orthorhombic Ti₃O₅ (001) in Cmcm (9.9 Å thick film) was studied in DFT (PBEsol), where its average nearest-neighbor distance ⟨dNN⟩ equals 1.883 Å, its slab thickness d between the centres of the outermost atoms equals 8.609 Å and its minimum nearest-neighbour distance equals 1.762 Å.
The (100) surface of InGa2Sb3 in Imm2 (4.4 Å film) was studied in DFT (PBEsol), where its average nearest-neighbor distance ⟨dNN⟩ equals 2.642 Å, its slab thickness d between the centres of the outermost atoms equals 2.824 Å and its minimum nearest-neighbour distance equals 2.607 Å.
tetragonal MgHg₂ (100) in I4/mmm (5.9 Å thick film) was studied in DFT (PBE), where its average nearest-neighbor distance ⟨dNN⟩ equals 2.963 Å, its slab thickness d between the centres of the outermost atoms equals 4.253 Å and its minimum nearest-neighbour distance equals 2.907 Å.
Within DFT (PBEsol), a 2D sheet of ordered BiBr₀.₅Cl₂.₅ is found to have an average nearest-neighbor distance ⟨dNN⟩ of 2.733 Å, an out-of-plane distance between the outermost atoms of 3.263 Å, a lattice constant a of 6.967 Å, a cell parameter along the b axis of 12.29 Å and an average bond length from Cl to its 2 closest atoms of 2.722 Å.
monoclinic ordered W₀.₅Mo₀.₅Si₂ (100) in C2/m (15.7 Å thick film) was studied in DFT (PBE), where its average nearest-neighbor distance ⟨dNN⟩ equals 2.576 Å, its slab thickness d between the centres of the outermost atoms equals 14.25 Å and its minimum nearest-neighbour distance equals 2.527 Å.
The (001) surface of rock-salt PbSe in Fm-3m (12.2 Å film) was studied in DFT (PBEsol), where its average nearest-neighbor distance ⟨dNN⟩ equals 2.867 Å, its slab thickness d between the centres of the outermost atoms equals 9.052 Å and its minimum nearest-neighbour distance equals 2.853 Å.
Within PBE+D3(BJ), a 2D sheet of monoclinic TiSn₂Se₆ in C2/m (1 monolayer) is found to have an average nearest-neighbor distance ⟨dNN⟩ of 2.636 Å, an out-of-plane distance between the outermost atoms of 3.252 Å, a lattice constant a of 3.684 Å and a cell parameter along the b axis of 19.75 Å.
Within DFT (PBEsol), the (0001) surface of hcp Ni in P63/mmc (22.1 Å film) is found to have an average nearest-neighbor distance ⟨dNN⟩ of 2.441 Å, a slab thickness d between the centres of the outermost atoms of 20.02 Å and a minimum nearest-neighbour distance of 2.431 Å.
A 2D sheet of monoclinic BiSbTe₃ in P2/m (2L) was studied in PBE+D3(BJ), where its average nearest-neighbor distance ⟨dNN⟩ equals 3.038 Å, its out-of-plane distance between the outermost atoms equals 17.59 Å and its average layer spacing d_avg equals 10.09 Å.
The (110) surface of AlSb in F-43m (8.7 Å film) was studied in DFT (PBEsol), where its average nearest-neighbor distance ⟨dNN⟩ equals 2.652 Å, its slab thickness d between the centres of the outermost atoms equals 7.105 Å and its minimum nearest-neighbour distance equals 2.642 Å.
Within DFT (PBEsol), tetragonal NaMnSb (100) in P4/nmm (10.8 Å thick film) (remark: not the ground state) is found to have an average nearest-neighbor distance ⟨dNN⟩ of 2.790 Å, a slab thickness d between the centres of the outermost atoms of 8.749 Å and a minimum nearest-neighbour distance of 2.575 Å.
tetragonal Ta₂Ga₃ (100) in P4/m (15.8 Å thick film) was studied in DFT (PBEsol), where its average nearest-neighbor distance ⟨dNN⟩ equals 2.656 Å, its slab thickness d between the centres of the outermost atoms equals 14.88 Å and its minimum nearest-neighbour distance equals 2.603 Å.